| Compound | Symmetry | System | Functional | Remark | Result |
|---|---|---|---|---|---|
| chlorine-passivated Si(100)-2×1 surface with one chlorine atom on each dimer atom | - | etch step (*Si)2(*SiCl)Si• + CHF3(g) → (*Si)2(*SiCl)SiF + CHF2(g) (the dangling bond taking F from CHF3), 1.18 nm² cell | transition-state theory on r²SCAN+rVV10 | this method missed its lab check on barriers; semilocal DFT tends to lower or remove radicals' barriers | base-10 logarithm of the reaction rate in s⁻¹ per unoccupied site, starting from the gaseous reactant at 1 Torr and 25 °C -9.5; base-10 logarithm of the reaction rate in s⁻¹ per unoccupied site, starting from the gaseous reactant at 1 Torr and 250 °C -4.2; base-10 logarithm of the reaction rate in s⁻¹ per unoccupied site, starting from the gaseous reactant at 1 Torr and 600 °C -1.1; log10 of the elementary-step rate constant in s⁻¹ from the adsorbed state at T = 25 °C -1.9; log10 of the elementary-step rate constant in s⁻¹ from the adsorbed state at T = 250 °C 4.3 |
| amorphous InGaZnO4 (a-InGaZnO4) | - | O atom (neighbours Ga at 1.87 Å (which has 4 O), Ga at 1.87 Å (4 O), In at 2.11 Å (5 O); 2.53 Å from the defect) at an O vacancy holding one H (charge +1; as H on metal; the missing O was bonded to 3 In and 1 Ga; nearest metals In at 2.1 Å, In at 2.2 Å, Ga at 2.3 Å, In at 2.3 Å and Ga at 3.3 Å) | HSE06 on r²SCAN geometries | such values missed their lab check; a learned potential made the glass | oxygen-17 quadrupolar coupling C_Q 6.53 MHz; asymmetry parameter η of the electric field gradient tensor 0.10 |
| hydroxylated m-HfO2(-111) surface (OH coverage: 2.3 nm⁻² terminal, 2.3 nm⁻² bridging) | - | band of the O-H stretch of OH bonded to two Hf (the lower in wavenumber of 2 such; one mode per cell) at the reacting site after the step O-HfCl3* + H2O → O-HfCl2(OH)* + HCl (earlier: HfCl4 binds at O-H and loses Cl as HCl), 1.3 nm² cell | PBEsol | such values missed their lab check in r2SCAN+rVV10; the product may have lower forms | harmonic normal-mode frequency 3588 cm⁻¹ |
| OH-terminated amorphous SiO2 (4.1 OH nm⁻²) | - | reaction O-[C3H9Si]* + AlMe3 → O-AlMe2* + [C3H9Si]Me (AlMe3 = trimethylaluminium) at a full inhibitor layer of (dimethylamino)trimethylsilane (bound by SiMe3(NMe2) + H* → SiC3H9* + C2H7N; 2.8 per nm²), 1.45 nm² cell, gas at 10 Pa | transition-state theory on optB88-vdW//r²SCAN+rVV10 | not checked against measurements; one patch of a glass that a learned potential made; the slab has a lower form; with estimated vibrations | log10 of the site-normalized net reaction rate in s⁻¹ at 150 °C, with competing channels neglected -16.6; log10 of the site-normalized net reaction rate in s⁻¹ at 250 °C, with competing channels neglected -14.1; log10 of the site-normalized net reaction rate in s⁻¹ at 350 °C, with competing channels neglected -12.3 |
| HfZrO4 | Pc | Ag on Hf's site, an ordered alloy, in its lowest form at each charge | HSE06 | not checked against measurements | (-2/-3) charge transition level above the VBM 2.81 eV; pressure coefficient of the (-2/-3) transition level relative to the valence band maximum 43 meV/GPa; d[EC − ε(-2/-3)]/dP -32 meV/GPa |
| interstitial hydrogen near the interface between amorphous Al2O3 and the underlying amorphous SiO2 | - | 1.5 Å into the amorphous SiO2 from interface 2, bonded to 1 O at charge +1, bonded to 1 Al at charge -1 | r2SCAN | one site in one model; a metastable level in HSE06; the H stays a proton, with its electrons on the stack's own atoms; the same calculation in HSE06 missed its lab check | 0/-1 CTL referenced to the VBM of amorphous Al2O3 1.71 eV |
| a-Ga-Zn-O (cation ratio Ga:Zn = 1:2) | - | Ga atom (bonded to 4 O; 3.74 Å from the defect) at interstitial H (charge -1; as a hydroxyl; nearest metals Zn at 2.4 Å, Ga at 2.4 Å, Zn at 2.4 Å, Zn at 2.7 Å and Zn at 2.7 Å) | r2SCAN | not checked against measurements; a learned potential made the glass; metals trap two of the electrons, and in HSE06 such forms are almost never as stable as charge +1; without the cell's charged background, about 0.2 eV higher per unit of positive charge; with the core hole its sign may differ | initial-state Ga 1s core-level shift (CLS) from the mean Ga binding energy in the defect-free film -0.32 eV; Ga 1s BE shift (initial state only, same atom, defective minus pristine) -0.20 eV |
| Cu substituting for Ta in amorphous Ni50Ta50 | - | mean over sites | r2SCAN | this method missed its lab check; a learned potential made the glass; only 2 sites gave a value; sites were chosen for an easy hop of the host's atom | vacancy-mechanism activation energy referenced to Ta self-diffusion, ΔEm − Eb with Eb positive for attraction 0.53 eV |